transition-state theory on HSE06-D3(BJ)//r²SCAN+rVV10 gives WF6 adsorbed on NH2/NH-terminated amorphous Si3N4 (4.3 NH2/nm², 4.3 NH/nm²) (surface cell area 1.16 nm²) (remark: not checked against measurements; one patch of a glass that a learned potential made; the adsorbed molecule has a nearly broken bond; the slab has a lower form) a Arrhenius activation energy of molecular desorption (250 °C) of 1.13 eV, a log10 of the rate constant of molecular desorption in s⁻¹ (150 °C) of 5.5, a log10 of the rate constant of molecular desorption in s⁻¹ (250 °C) of 8.1, a log10 of the rate constant of molecular desorption in s⁻¹ (350 °C) of 9.8 and a log10 of the rate constant of molecular desorption in s⁻¹ (450 °C) of 11.0.